| Formula | Space group | Functional | Pd$_{4}$Au$_{3}$Al–Ni$_{4}$Au$_{3}$Al mixing energy (I4/mmm endmembers as reference) [meV atom⁻¹] |
|---|---|---|---|
| NiPd$_{3}$Au$_{3}$Al | C2/c | DFT-PBEsol | 21.35 |